DFT results

We ran rev-vdW-DF2 on HCOO* on CO-precovered Ir(111), 3.9 CO nm⁻² (slab area 1.03 × 10⁻¹⁴ cm² per cell) and found that its shortest bond from adsorbate O to surface Ir is 2.11 Å, its O-C bond length within the adsorbate is 1.27 Å and its C-H bond length within the adsorbate is 1.10 Å.